Simulation summary

AlMoO<sub>3</sub> (P2<sub>1</sub>/m, monoclinic); r2SCAN+U; NN Al–O separation 1.74 Å; NN Mo–O separation 2.11 Å
Ti3Rh5 (Pbam); r2SCAN; NN Ti–Rh separation 2.52 Å
L12 Fe<sub>3</sub>Ge; r2SCAN; shortest Fe–Fe distance 2.59 Å; NN Fe–Ge separation 2.59 Å
TlAg<sub>2</sub>RuBr<sub>8</sub> (P2/m, monoclinic); r2SCAN+rVV10; NN Ru–Br separation 2.48 Å; NN Ag–Br separation 2.75 Å; NN Tl–Br separation 2.82 Å
Ba<sub>6</sub>SbTe<sub>2</sub>Br<sub>3</sub> (C2/m, monoclinic); r2SCAN+rVV10; NN Ba–Sb separation 3.36 Å; NN Ba–Br separation 3.41 Å; NN Ba–Te separation 3.42 Å
TiCuGe<sub>2</sub> (P4/nmm, tetragonal); r2SCAN; NN Cu–Ge separation 2.46 Å; shortest Ge–Ge distance 2.60 Å; NN Ti–Ge separation 2.69 Å
TcCl3 (R-3m); r2SCAN+rVV10; NN Tc–Cl separation 2.24 Å
DyCoC (P4<sub>2</sub>/mmc, tetragonal); r2SCAN; NN Co–C separation 1.81 Å; NN Dy–C separation 2.50 Å
half-Heusler MnNiSb; r2SCAN; NN Mn–Ni separation 2.55 Å; NN Ni–Sb separation 2.55 Å
LaCuO<sub>2</sub> (P6<sub>3</sub>/mmc, hexagonal); r2SCAN; NN Cu–O separation 1.79 Å; NN La–O separation 2.45 Å
Ti<sub>4</sub>SiC<sub>2</sub> (Cmcm, orthorhombic); r2SCAN; NN Ti–C separation 2.11 Å; NN Ti–Si separation 2.52 Å
Zr8N5 (P-4m2); r2SCAN; NN Zr–N separation 2.18 Å
K<sub>4</sub>GeSe<sub>4</sub> (P-43n, cubic); r2SCAN+rVV10; NN Ge–Se separation 2.36 Å; NN K–Se separation 3.27 Å
Ba<sub>2</sub>PdCu (R3m, rhombohedral); r2SCAN+rVV10; NN Pd–Cu separation 2.59 Å; NN Ba–Cu separation 3.29 Å; NN Ba–Pd separation 3.29 Å
Ag2SnSe2S (Cmc21); r2SCAN+rVV10; NN Sn–S separation 2.49 Å; NN Sn–Se separation 2.49 Å; NN Ag–S separation 2.53 Å
wolframite-type nickel molybdate; r2SCAN+U; NN Mo–O separation 1.79 Å; NN Ni–O separation 2.04 Å
Ag<sub>2</sub>TcCl<sub>6</sub> (R-3, rhombohedral); r2SCAN+rVV10; NN Tc–Cl separation 2.36 Å; NN Ag–Cl separation 2.56 Å
ZrSnF6 (P2/c); r2SCAN+rVV10; NN Zr–F separation 2.04 Å; NN Sn–F separation 2.18 Å
beta′-MoO3 (P21/c); r2SCAN; NN Mo–O separation 1.72 Å
molybdenum; r2SCAN; shortest Mo–Mo distance 2.73 Å
La<sub>3</sub>NiInS<sub>7</sub> (P6<sub>3</sub>, hexagonal); r2SCAN; NN In–S separation 2.41 Å; NN Ni–S separation 2.46 Å; NN La–S separation 2.87 Å
Ag<sub>2</sub>P<sub>2</sub>O<sub>5</sub>F<sub>2</sub> (C2/c, monoclinic); r2SCAN+rVV10; NN P–O separation 1.49 Å; NN P–F separation 1.56 Å; NN Ag–O separation 2.38 Å
Ba6Mg7F26 (Immm); r2SCAN; NN Mg–F separation 1.92 Å; NN Ba–F separation 2.60 Å
CoSb<sub>2</sub>S<sub>2</sub>O<sub>4</sub>F<sub>12</sub> (P-1, triclinic); r2SCAN+U+rVV10; NN S–O separation 1.43 Å; NN Sb–F separation 1.87 Å; NN Co–O separation 2.03 Å
ordered LiTa<sub>0.125</sub>Nb<sub>0.875</sub>O<sub>3</sub> (R3, rhombohedral); r2SCAN; NN Nb–O separation 1.88 Å; NN Ta–O separation 1.90 Å; NN Li–O separation 2.04 Å
C<sub>16</sub>H<sub>34</sub>Cu<sub>2</sub>N<sub>8</sub>O<sub>2</sub>PtS<sub>4</sub> (P-1, triclinic); r2SCAN+rVV10; NN H–O separation 0.97 Å; NN H–C separation 1.09 Å; NN N–C separation 1.17 Å; NN C–S separation 1.66 Å; NN Cu–O separation 1.93 Å; NN Pt–S separation 2.33 Å
Ca<sub>3</sub>BN<sub>3</sub> (P4/mmm, tetragonal); r2SCAN; NN B–N separation 1.35 Å; NN Ca–N separation 2.25 Å
Bi<sub>4</sub>As<sub>3</sub>S (Pm, monoclinic); r2SCAN+rVV10; NN Bi–As separation 2.80 Å; NN Bi–S separation 2.81 Å
Sc<sub>6</sub>FeTe<sub>2</sub> (P-62m, hexagonal); r2SCAN; NN Sc–Fe separation 2.65 Å; NN Sc–Te separation 3.02 Å
ordered Ga<sub>0.25</sub>Al<sub>0.75</sub>As (P-43m, cubic); r2SCAN; NN Al–As separation 2.46 Å; NN Ga–As separation 2.46 Å
CaSn2P2 (R-3m); r2SCAN+rVV10; NN Sn–P separation 2.69 Å; NN Ca–P separation 2.94 Å
Ag<sub>6</sub>CoF<sub>12</sub> (P-1, triclinic); r2SCAN+U; NN Co–F separation 1.87 Å; NN Ag–F separation 2.13 Å